{"formula": "monoclinic HfO2 (-111) surface after fluorination (18.3 × 10¹⁴ F atoms/cm²)", "case": "surface F atom (bonded to Hf; 0.4 Å below the adsorbate-free surface's top heavy atom; one of 2 alike) beside intact adsorbed benzotriazole, surface coverage 0.76 nm⁻²", "xc": "PBEsol ΔSCF on r²SCAN+rVV10 geometries", "remark": "its lab check passed, but had no case like this; the surface is metastable, as it has a lower form; a bond of the surface opens", "core-level F 1s binding energy (from the vacuum level of the adsorbate-free surface, calibrated to one measured line) [eV]": 691.01}